[r²SCAN] CsRbHfWB₂O₉ [#9]: magnetization M = 0.0 μB per atom
[r²SCAN+rVV10, at 0 K, by one route] Ba₂TbInSe₅ (barium terbium indium selenide) [#36]: spontaneous electric polarisation (P_s) = 27.5 μC cm⁻²
[r²SCAN+rVV10, from the optical spectrum] Ba2N [I4/mcm]: plasma frequency ω_p of the free electrons = 1.86 eV
[r²SCAN] TiSiSe [P4/nmm], spin-orbit: if heavy: electrical resistivity of a square nanowire 8 nm wide at room temperature (r2SCAN, with any SOC correction) = 47.2 micro-ohm cm